The ligand transfer F* + GeCl4 → Cl* + GeFCl3, which hands Cl to a top Si atom (originally bonded to 3 O and 1 F) on amorphous SiO$_2$ surface with an F coverage of 4.1 nm⁻² (A = 1.45 nm² per surface cell) was studied in r2SCAN+rVV10 (remark: not checked against measurements; one patch of a glass that a learned potential made; the surface is metastable, as it has a lower form), where its initial-state adsorption energy E$_{ads}$ (negative values indicate binding) equals -0.55 eV, its energy of the separated products relative to the separated reactants equals 0.65 eV, its reaction energy from the separated reactants to the adsorbed products, before desorption equals 0.49 eV and its ΔE$_{des}$ of the gaseous product equals 0.16 eV.